First-principles data

Compound; Symmetry; Case; Functional; Remark; Result
amorphous ternary oxide containing gallium and zinc in a mole ratio of 1 to 5; -; "Zn atom (bonded to 4 O; 2.20 Å from the defect) at an O vacancy (charge +2; the missing O was bonded to 2 Ga and 1 Zn; nearest metals Ga at 1.9 Å, Zn at 2.2 Å, Zn at 3.3 Å, Zn at 3.5 Å and Zn at 3.5 Å)"; HSE06 on r2SCAN geometries; "such values missed their lab check; a learned potential made the glass; includes a lasting rearrangement of the glass"; C_Q(⁶⁷Zn) 15.5 MHz
gas-phase reaction of Ru(CH2CHCH2)2 with CH3CH2I giving the oxidative-addition product Ru(CH2CHCH2)2(C2H5)I; -; -; transition-state theory with Eckart tunneling on PBE0-D3(BJ)//ωB97X-D3(BJ); "the same calculation in ωB97M-V missed its lab check on rates; part of the path wasn't followed, so the barrier may be higher; overstated, as the saddle lies below the reactants; may be far slower at low pressure; backside and radical paths weren't searched"; "base-10 logarithm of the limiting high-pressure rate constant k∞ in cm³ molecule⁻¹ s⁻¹ at 100 °C -10.1; base-10 logarithm of the limiting high-pressure rate constant k∞ in cm³ molecule⁻¹ s⁻¹ at 200 °C -11.2; base-10 logarithm of the limiting high-pressure rate constant k∞ in cm³ molecule⁻¹ s⁻¹ at 300 °C -12.0; base-10 logarithm of the limiting high-pressure rate constant k∞ in cm³ molecule⁻¹ s⁻¹ at 400 °C -12.6"
Ga at the Σ13 symmetric tilt grain boundary of fcc Cu with boundary plane (320) and tilt axis [001]; -; one solute atom per 0.69 nm²; r2SCAN; not checked against measurements; energy change on moving the solute from a substitutional site in bulk Cu to the free-surface site where cleavage leaves it -0.45 eV
HfF4 (-111) surface; -; reaction Hf(CH3)3* + F* + Al(CH3)3(g) → Hf(CH3)4* + AlF(CH3)2(g) at a top Hf atom (originally bonded to 6 F), 1.78 nm² cell; HSE06-D3(BJ)//r2SCAN+rVV10; not checked against measurements; reaction energy for uptake of the ligand 1.03 eV
(101) face of alpha-cristobalite SiO2 carrying 4.9 hydroxyls per square nanometre as single silanols; -; "Co atom (in CHCoO2; bonded to 2 O and C, and to 2 O of the surface) of the adsorbed product of the step O-Co(C5H5)* + HCOOH → O-Co(O2CH)* + CpH (earlier: CoCp2 binds at O-H and loses Cp as CpH), coverage 0.61 per nm²"; PBEsol ΔSCF on r2SCAN+rVV10 geometries; "its lab check passed, but had no case like this; its calibration, in a metal, may not carry over; the product may have lower forms; less sure, as electrons probably drifted into a level that the hole pulls down; about the mean of a spin-split line; functionals disagree widely; less sure for a transition metal in a compound"; Co 2p3/2 binding energy (referenced to the vacuum level of the adsorbate-free surface, calibrated to one measured line) 786.88 eV
aqueous cleavage of the Si-H bond of SiH-H on an edge of a ten-atom cage cut from silicon and capped with H, as on a (100) face (a cluster model of silicon) by OH⁻ with N(CH3)4⁺; -; 3 further explicit waters, etchant at 1 mol/L, its parts already together, associative path; LC-ωPBE-D3(BJ)/SMD//B3LYP-D4; "this method missed its lab check; the change with temperature is unreliable; B3LYP-D4 and ωB97M-V disagree, so the saddle may be misplaced"; log10(k_Eyring/s⁻¹) per bond at 80 °C with 1 mol/L pre-associated etchant 2.7
bare Ni(111) substrate; -; ordered monolayer of the amine C12H27N (R-NH2 → RNH2*, R = dodecyl), 4.81 molecules per nm², 1 per cell; optB88-vdW on rev-vdW-DF2 geometries; not checked against measurements; ΔE_rxn per molecule (vs uncoated surface + gas, negative if favourable) -2.17 eV
Al(N(CH3)2)3Cl* → Al(N(CH3)2)3* + Cl* step on η2-CuAl(001), Al/Cu-terminated, Miller indices for b < c < a; -; -; optB88-vdW//rev-vdW-DF2; the same calculation in rev-vdW-DF2 missed its lab check; activation barrier relative to the adsorbed reactant 1.12 eV
hydrolytic cleavage of the silicon–germanium bond of the SiGe model compound SiH2(GeH3)-GeH3 by H2O in an aqueous medium; -; 1 further explicit water, in pure water, an alternative to the lowest path found, direct path with no adduct; DLPNO-CCSD(T)/CBS//B3LYP-D4 plus ωB97M-V/SMD solvation; "this method missed its lab check; ωB97M-V's barriers for Ge and SiGe are far above those from measured etch rates"; maximum Gibbs energy rise from the reactants or any minimum to a later transition state at 25 °C 161.3 kJ mol⁻¹
4H-CSi; No. 186; B(Si)-Sc(Si), in its lowest form at each charge; r2SCAN; "the pair may not be bound; not checked against measurements"; "relaxation volume for q = -2, EF at the VBM 3.7 Å³; trace of the relaxation volume tensor for q = -2, EF at the CBM 3.0 Å³; ∂E^f/∂ε_biax, (001) plane, tensile ε > 0, q = -2, EF = VBM -100 meV/%; dE_f/dε for uniaxial stress ∥ [100] (ε > 0 in tension, q = -2, EF = E_VBM, min. over orientations) -45 meV/%; strain coefficient of the formation energy (tension positive) for uniaxial loading along [100] with free lateral relaxation, most positive over orientations, charge -2, Fermi level at EV -30 meV/%"
amorphous ternary oxide containing indium and gallium in a mole ratio of 1 to 5; -; "O atom (bonded to 3 Ga; 3.63 Å from the defect) at an O vacancy (charge +2; the missing O was bonded to 3 Ga; nearest metals Ga at 2.1 Å, Ga at 2.4 Å, Ga at 3.0 Å, Ga at 3.1 Å and Ga at 3.6 Å)"; HSE06 on r2SCAN geometries; "such values missed their lab check; a learned potential made the glass; includes a lasting rearrangement of the glass"; nuclear quadrupole coupling constant C_Q of ¹⁷O 5.94 MHz
amorphous In-Ga oxide (In:Ga = 1:1); -; "H atom (neighbours Ga at 1.64 Å (which has 4 O), In at 2.14 Å (5 O); nearest O at 2.49 and 2.56 Å) at an O vacancy with one H 3.2 Å away (charge 0; as H on metal; the missing O was bonded to 1 In and 2 Ga; the metals nearest to the vacant site are In at 1.6 Å, Ga at 2.0 Å, Ga at 2.7 Å, Ga at 3.5 Å and In at 3.7 Å)"; r2SCAN; "a learned potential made the glass; this form is never the stable one in HSE06"; s contribution to the local spin moment in the PAW sphere 0.004 electrons
bare (0001) face of beta-Si3N4; -; N atom (bonded to N and O) of intact adsorbed N2O, coverage 0.67 per nm²; r2SCAN ΔSCF on r2SCAN+rVV10 geometries; "its lab check passed, but had no case like this; the surface is metastable, as it has a lower form"; initial-state part of BE(N 1s) − BE(substrate N 1s) 4.19 eV
hydroxyl-covered anatase TiO2(001) with a terminal OH density of 4.7 × 10¹⁴ cm⁻²; -; "surface Ti atom (bonded to 5 O, and to N of the adsorbate; 1.5 Å below the adsorbate-free surface's top heavy atom) beside intact adsorbed trimethyl(pyrrolidino)silane, coverage 0.78 per nm²"; HSE06 ΔSCF on r2SCAN+rVV10 geometries; "its lab check passed, but had no case like this; the real surface's full reconstruction is left out; at best metastable, as a reacted form is lower; less sure for a transition metal in a compound"; binding energy offset of the titanium 2p3/2 photoemission peak from the substrate's own peak -0.25 eV
a 2-atom Ir cluster on bare Si(100), with buckled dimers (p(2×2)); -; lowest form found, including any reaction with the surface; rev-vdW-DF2; "the same calculation in r2SCAN+rVV10 missed its lab check; may include a change of the surface itself; an atom lies within the surface; it reacts with the surface, and a lower structure may well be missing"; "energy gain per atom on clustering of isolated adatoms (positive if clustering is favourable) 0.02 eV; excess energy per atom relative to the bulk metal 0.25 eV"
third activated complex of the reaction in which an aqueous HF2⁻ ion breaks the silicon–nitrogen bond of the SiBN model compound SiF3-NHBH2; -; "3 further explicit waters, etchant at 1 mol/L, associative path; at this point: Si-O forms and Si-N breaks"; ωB97M-V/SMD//B3LYP-D4; -; "WBI of the Si–N bond to the leaving group 0.20; intrinsic atomic orbital (IAO) charge on the Si center 2.13 e; leaving-nitrogen IAO charge -0.82 e"